First-principles data

## Ga3As2Sb(010) (space group Imm2, No. 44), 12.6 Å slab
DFT (PBE) results
E_vac − E_VBM: 4.60 eV

## CoPtPdNi (space group P4mm, No. 99)
EAM (force field) results
G_Hill: 60.29 GPa
Young's modulus E in the Hill approximation: 164.0 GPa
elastic stiffness constant C11: 291.6 GPa
elastic stiffness constant C12: 128.4 GPa
elastic stiffness constant C13: 174.3 GPa
elastic stiffness constant C33: 225.5 GPa

## Sc3AlN4(11-20) (space group R-3m, No. 166), 6.2 Å slab
optB88-vdW results
remark: doubtful: it includes the strain energy of another functional's geometry
surface energy per unit area: 2.72 J m⁻²

## SbGaSe2Te (space group R3m), sheet, 1 layer
r2SCAN+D3(BJ) results
remark: doubtful: it includes the strain energy of another functional's geometry
energy of cleavage: 0.35 J m⁻²

## GaAl3Sb2As2 (space group Amm2), neutral Sb-on-Al antisite (site 2 of 2), 32-atom cell
DFT (PBEsol) results
calculated HOMO-LUMO gap: 0.000 eV

## Ca2Y2CAs2(11-20) (space group P-6m2, No. 187), 4.2 Å slab
DFT (PBEsol) results
surface energy per unit area: 0.71 J m⁻²

## hcp Lu(11-20), 8.8 Å slab
DFT (PBEsol) results
remark: doubtful: it includes the strain energy of another functional's geometry
surface energy per unit area: 1.26 J m⁻²

## HfZr2N3 (space group I4/mmm, No. 139)
SevenNet-l3i5 (machine-learned potential) results
elastic stiffness constant C44: 99.60 GPa
polycrystalline Poisson's ratio ν (Hill average): 0.287
longitudinal wave velocity of the polycrystalline aggregate: 6.668 km s⁻¹
v_t (polycrystal): 3.644 km s⁻¹
elastic-constant Debye temperature T_D: 527.4 K